Simulation summary

With r²SCAN+U, we obtain for CsCoF₄ in P4/mmm a D_calc of 4.52 g cm⁻³ and an energy above the convex hull of competing phases of 7 meV atom⁻¹.
Calculations on Ba₃MgN in P6₃/mmc with r2SCAN meta-GGA yield a D_calc of 3.82 g cm⁻³, an E_coh per atom of 2.90 eV per atom and a DOS(EF) of 0.716 per eV per atom.
Calculations on LuSeCl in P21/c with DFT (PBE) yield a D_calc of 6.21 g cm⁻³, an energy above the convex hull of competing phases of 88 meV atom⁻¹ and an E_coh per atom of 4.67 eV per atom.
Calculations on CsFeUO5 in P-3m1 with DFT (PBEsol) yield a D_calc of 5.89 g cm⁻³.